Computed values

Crystal; Space group; Case; Theory; Result
YIn₃Cl₆; No. 4; gap: G0W0, wavelength: 589, thickness: 500; r2SCAN+rVV10 with independent particles and G0W0's gap; "spread of the absorption onset energy E_onset between polarisations 0.23 eV; absorption coefficient at 589 nm 0.00 per μm; high-frequency dielectric constant ε∞ in the independent-particle approximation 3.85; Abbe number Vd 22.7"
HgNO₂; No. 14; -; r2SCAN+rVV10; "ρ 6.38 g/cm^3; formation energy with respect to competing phases 147 meV/atom; cohesive energy (E_coh) 3.04 eV/atom"